wurtz-stannite Cu2ZnSiS4, In_Zn, 1/4 substitution
functional: DD-PBE0
calculated largest energy gap near the Fermi level: 0.811 eV
calculated gap between the highest occupied and lowest unoccupied levels: 0.672 eV
net spin magnetisation per cell: 1 μB
highest spin magnetic moment among all atomic sites: 0.251 μB
observed: undoped Cu2ZnSiS4 (orthorhombic, wurtzite-derived, Pmn21): band gap 3.25 eV

CuCoNiO4 in Imma
functional: HISS
remark: doubtful: a missing or small moment may come from starting with too little spin, or none
calculated largest energy gap near the Fermi level: 0.926 eV
calculated gap between the highest occupied and lowest unoccupied levels: 0.926 eV

(110) CaSc4Zn5 surface in P4/mmm, slab thickness = 9.5 Å
functional: HSE06
average DOS within approximately ±0.2 eV of the Fermi level: 0.707 states/eV per atom

(10-10) Ra2SrPo3 surface in P-3m1, slab thickness = 8.7 Å
functional: r2SCAN
calculated band-gap energy: 1.39 eV